Simulation summary

Si segregated to the Σ3 (111)[11̄0] symmetric tilt GB in body-centred cubic W (interstitial solute, areal density 5.75 nm⁻²) was studied in LAK + Landauer transport (remark: the same calculation in r2SCAN missed its lab check on pure metals' clean boundaries; the solute changed the boundary's structure; may not be converged), where its additional specific resistance due to the solute equals 0.59 fΩ m², its AR equals 2.27 fΩ m², its average reflection probability R equals 62.5 % and its ballistic Landauer conductance per unit area equals 0.2760 ×10¹⁵ S/m².
Within PBEsol + Landauer transport, fcc Ir bicrystal with an asymmetric 52.2° Σ75 boundary (3 4̄ 0)∥(2 1̄1 10) and interstitial O at the boundary (site ranked 94 of 132 by stability with a machine-learned interatomic potential (1 = most stable), 0.9 solute atoms/nm²) (remark: the same calculation in r2SCAN missed its lab check on pure metals' clean boundaries; the solute changed the boundary's structure) is found to have an additional specific resistance due to the solute of 0.049 fΩ m², an AR of 0.622 fΩ m², a mean electron reflection probability for incidence from the (3 4̄ 0) grain of 56.3 %, a mean electron reflection probability for incidence from the (2 1̄1 10) grain of 55.6 % and a ballistic Landauer conductance per unit area of 0.9003 ×10¹⁵ S/m².
Within r2SCAN + Landauer transport, fcc Cu Σ7 (111) twist boundary with Ni (substituted for Cu, areal solute concentration 2.58 atoms/nm²) (remark: this method missed its lab check on pure metals' clean boundaries; the solute hardly binds there; the solute's site lies off the boundary plane; the solute changed the boundary's structure; may not be converged) is found to have an additional specific resistance due to the solute of 0.053 fΩ m², an AR of 0.157 fΩ m², an average reflection probability R of 14.9 % and a ballistic Landauer conductance per unit area of 0.9495 ×10¹⁵ S/m².